With DFT-LDA, we obtain for the (110) BiCa<sub>2</sub>F surface [P2<sub>1</sub>/c] (10.6 Å film) (remark: doubtful: it includes the strain energy of another functional's geometry) a surface energy of 0.71 J/m².

Calculations on the (100) surface of VPdAu [I4mm] (11.0 Å film) with SevenNet-0 (machine-learned potential) yield a surface energy of 1.48 J/m².

With GGA-PBEsol, we obtain for the (10-11) surface of Ta7Ir6 [R-3m] (8.9 Å film) a surface energy of 3.07 J/m².

Calculations on the (100) surface of SrIrBN [P4/nmm] (16.9 Å film) with HSE06 hybrid DFT (remark: doubtful: it includes the strain energy of another functional's geometry) yield a surface energy of 1.53 J/m².

With optB88-vdW, we obtain for the (001) ordered PtGe<sub>0.5</sub>Sn<sub>0.5</sub> surface [Pmmn] (13.7 Å film) a surface energy of 0.83 J/m².

With r2SCAN+rVV10, we obtain for the (010) surface of Pb4SnS5 [C2/m] (8.3 Å film) a surface energy of 0.39 J/m².

Calculations on the (100) surface of Cs2CaCl2I2 [I4/mmm] (13.5 Å film) with PBEsol+D3(BJ) yield a surface energy of 0.39 J/m².

Calculations on the (110) ZrScP<sub>2</sub> surface [P4/mmm] (5.2 Å film) with LDA+SOC (remark: doubtful: it includes the strain energy of another functional's geometry) yield a surface energy of 1.07 J/m².